At the r2SCAN level, orthorhombic Mn4As3P (Pmm2) shows a resistivity times mean free path along worst axis of 14.6 ×10⁻¹⁶ Ω m² and a spin polarisation of current of 47 %.

At the r2SCAN level, triclinic Ni2PtSe4 (P-1) shows a resistivity times mean free path along worst axis of 23.8 ×10⁻¹⁶ Ω m².

According to r2SCAN, tetragonal Pd7BiSb2 (I4/mmm) has a resistivity times mean free path along worst axis of 25.9 ×10⁻¹⁶ Ω m².

At the r2SCAN level, Sr3Pd2P3 (Cmcm) shows a resistivity times mean free path along worst axis of 88.1 ×10⁻¹⁶ Ω m².

According to r2SCAN, hexagonal Zr3MnGa3Ge2 (P-62m) has a resistivity times mean free path along worst axis of 51.2 ×10⁻¹⁶ Ω m².

At the r2SCAN level, tetragonal Sr2MgPd3Sn4 (P-4m2) shows a resistivity times mean free path along worst axis of 25.0 ×10⁻¹⁶ Ω m².

According to r2SCAN, trigonal MnCuSb2 (P-3m1) has a resistivity times mean free path along worst axis of 19.8 ×10⁻¹⁶ Ω m².

According to r2SCAN, TiMnFe (Imma) has a resistivity times mean free path along worst axis of 13.5 ×10⁻¹⁶ Ω m² and a spin polarisation of current of 49 %.